First-principles data

Crystal	Symmetry	Method	Calculated E_g [eV]
TiIr4Zn2Sn	P4/mmm	DFT-HSE06	0.00